At the r²SCAN level, the Fe₂Ni₃Cu (110) surface in P4/mmm (slab thickness = 3.5 Å) shows a surface energy of 2.32 J/m². According to PET-OMat-S (machine-learned potential), Li₂Mg₃CdSc₂Te₈ in C2 has a bulk modulus of 25 GPa. At the LDA level, Na₆Ca₃Ge₃Se₂Br₁₆ in P1 (close dopant pair) (remark: doubtful: it includes the strain energy of another functional's geometry) shows an interaction energy of the pair (negative for attraction) of -0.890 eV. According to HSE06, an As-for-Cr substitution (As_{Cr}) in TiCr₂ in Fd-3m (on 1 of 16 sublattice sites) has a substitution energy of -2.51 eV. At the DD-RSH-CAM level, a neutral Pt-on-Ti antisite (Pt_{Ti}) (site 2 of 2) in Ti₄Pt₄GeSi₃ in I-42m (24 atoms per supercell) shows a computed widest gap near the Fermi level of 0.545 eV and a computed gap between filled and empty levels of 0.000 eV. According to PBEsol, the InScO₃ (11-20) surface in P6₃/mmc (slab thickness = 5.1 Å) has an ionization energy of 5.35 eV. At the LDA level, a neutral Sc-on-S antisite (Sc_{S}) in ScZrS in P4/nmm (24 atoms per supercell) shows a density of states within about 0.4 eV of the Fermi level of 0.885 states/eV per atom. According to SOGGA, a neutral Sn-site vacancy (V_{Sn}) in a sheet of NbSn₂S₆ (36-atom host supercell, chemical potentials taken from the elemental phases) (remark: doubtful: it includes the strain energy of another functional's geometry) has a formation energy of 4.10 eV. According to r²SCAN, Sc₂PdSi₂ in P4/mbm has a lattice constant a of 6.360 Å, a lattice constant c of 4.181 Å, a density of 4.958 g/cm³, a mean distance to the nearest neighbour of 2.558 Å and a shortest distance between two atoms of 2.423 Å. According to PBEsol, Sc₂CrC₂ in C2/m has a lowest optical phonon at the zone centre (negative if imaginary) of 170.1 cm⁻¹. According to vdW-DF-C09, a Sb-for-Se substitution (Sb_{Se}) (next to 1 Cd and 3 Zn) in Cd₂Zn₅S₅Se₂ in R3m (12.5% Sb doping) (remark: doubtful: the moment doesn't fit the electron count, so bands are partly filled on this k-mesh) has a net spin moment of the cell of 0.555 μB and a largest spin moment on one atom of 0.256 μB. At the LDA level, the (110) surface of La2Ni2Au in Cmmm (11.3 Å film) shows a work function of 2.95 eV. At the r²SCAN level, the TaMn₄Al₃ (110) surface in P4/mmm (slab thickness = 6.3 Å) shows a mean distance to the nearest neighbour of 2.588 Å, a distance between the film's outermost nuclei of 4.710 Å and a shortest distance between two atoms of 2.575 Å. According to r2SCAN+D3(BJ)-ATM, O substituting for F in alpha-cristobalite BeF2 in P41212 (1 in 16) has a net spin moment of the cell of 1 μB and a largest spin moment on one atom of 0.738 μB. According to PBEsol+DMFT, a (110) surface slab of Ti₃V (~11 Å thick, outermost Ti replaced by Zr) has a largest lasting moment of a d shell in the paramagnet of 0.420 μB, a largest instantaneous moment of a d shell of 2.001 μB and a mass enhancement of the quasiparticles of 1.270. At the LDA level, Ni substituting for Pd in Pd6Cu2B in Fm-3m (1 in 24) (remark: doubtful: it includes the strain energy of another functional's geometry) shows a substitution energy of 0.43 eV. According to PET-OMat-S (machine-learned potential), Nb₃Mo₂CrN₆ in C2/m (remark: not the ground state) has a bulk modulus of 285 GPa. At the HSE06 level, an As-for-Al substitution (As_{Al}) in delafossite AgAlO₂ in R-3m (on 1 of 16 sublattice sites) shows a substitution energy of 7.11 eV. According to PET-OMat-S (machine-learned potential), the CrMnAl₂ (110) surface in P4mm (slab thickness = 6.1 Å) has a surface energy of 1.79 J/m². At the PBEsol level, Pd substituting for Zr in Zr3O in R-3c (1 in 24) shows a density of states within about 0.4 eV of the Fermi level of 0.679 states/eV per atom. At the PBEsol level, the HfAgGe₂ (101) surface in P4/nmm (slab thickness = 7.1 Å) shows a surface energy of 1.65 J/m². At the HSE06 level, the (10-10) surface of Ca3PdGa3Ge2 in P-62m (17.9 Å film) shows a computed band gap of 0.00 eV. At the PBEsol level, a (101) surface slab of Fe₃Pt₂Pd (~10 Å thick ({301} of the parent tetragonal lattice), outermost Pt replaced by Mn) shows a density of states within about 0.2 eV of the Fermi level of 0.831 states/eV per atom, a spin polarisation near the Fermi level of -53.38 % and a largest spin moment on one atom of 3.663 μB. At the PBEsol+D3 level, Li₂H₆SO₃ in Amm2 shows a hole mass (harmonic mean over directions) of 1.171 m_e. At the r2SCAN+SOC level, Sn₃Ge₄Si₅ in Cm shows a density of states within about 0.4 eV of the Fermi level of 0.084 states/eV per atom. At the vdW-DF3-opt1 level, Cs₂AgPbBr₃Cl₃ in Fmm2 (remark: doubtful: the cell and its end members may not have kept one structure) shows an energy of mixing from Cs2AgPbCl6 and Cs2AgPbBr6 in the I4/m structure of 4.462 meV/atom. At the HSE06+D3(BJ) level, HfPt₄S₄Se₆ in Cm shows a computed smallest direct gap of 1.364 eV. At the PBEsol level, ScAsTe in P4/nmm shows a computed band gap of 0.00 eV. At the SOGGA level, a neutral Sn-site vacancy (V_{Sn}) (6-fold site) in CsRbHgSn in Amm2 (32-atom host supercell, chemical potentials taken from the elemental phases) (remark: doubtful: it includes the strain energy of another functional's geometry) shows a formation energy of 1.37 eV. According to HISS+SOC, the LiZrRhPb (110) surface in F-43m (slab thickness = 11.5 Å) has an ionization energy of 3.24 eV. At the HLE17 level, MgCd₃Te₂Se₂ in Cmm2 shows a hole mass (harmonic mean over directions) of 0.408 m_e. At the HSE12s level, the (11-20) surface of BeZn2Se2Te in P3m1 (6.0 Å film) shows a computed band gap of 2.72 eV.